Calculations on the titanium–hydrogen complex (Ti(Hf)–H(i)) in monoclinic hafnium oxide (total magnetic moment 0 μB for q = -1 and 1 μB for q = -2, metastable configuration at q = -2) with DD-r2SCAN (remark: one charge is never the lowest (negative U); the pair isn't bound at some charges) yield a charge-state transition level (2-/-) referenced to the VBM of 4.73 eV and a charge-state transition level (2-/-) under the CBM of 1.85 eV.